First-principles data

Na2TaNbO6 (space group R3); WC; mean atomic volume 11.9 Å3/atom